Computed values

Crystal & Symmetry & Theory & Theoretical band-gap energy [eV] \\
\hline
Na3Cl2Br & P-3m1 & LDA & 4.14 \\